Compound, Symmetry, System, Method, Remark, Basal-plane migration energy [eV], Migration energy along the c axis [eV]
WSi2, I4/mmm, Si_{i}, RPBE, the same calculation in r2SCAN missed its lab check on diffusion in compounds, 0.37, 2.07